With r2SCAN disordered spins, we obtain for Al1 Fe1 (P4/mmm, #123) (transition: Néel) a mean-field Néel temperature T_N from disordered spin configurations of 1670 K.